First-principles data

compound, symmetry, case, functional, mean outward shift of the defect site's first shell of neighbours [Å], largest shift of a host atom [Å]
Ti3AlN4, #156, "neutral nitrogen vacancy defect (VN) (site 3 of 4), 32 atoms/cell", PBEsol, -0.022, 0.143